First-principles data

Q: What does r2SCAN with independent particles and HSE06's gap, at long wavelengths give for MgZn4Te5 [#156] (gap: HSE06, wavelength: 589, thickness: 500)?
A: The n(0) (IPA) is 2.612 and the independent-particle birefringence Δn in the long-wavelength limit is 0.003.

Task: estimate the r2SCAN with independent particles and G0W0's gap, at long wavelengths result for orthorhombic barium indium oxide (gap: G0W0, wavelength: 589, thickness: 500).
Answer: n(0) (IPA) 1.95 and independent-particle birefringence Δn in the long-wavelength limit 0.074

Task: estimate the r2SCAN with independent particles and r2SCANh's gap, at long wavelengths result for Cu2HgGeSeS3 [#8] (gap: own, wavelength: 589, thickness: 500).
Answer: n(0) (IPA) 3.055 and independent-particle birefringence Δn in the long-wavelength limit 0.115

Q: What does r2SCAN with independent particles and HSEsol's gap, at long wavelengths give for Ag2CdSiTe3S [Cm] (gap: own, wavelength: 589, thickness: 500)?
A: The n(0) (IPA) is 2.841 and the independent-particle birefringence Δn in the long-wavelength limit is 0.135.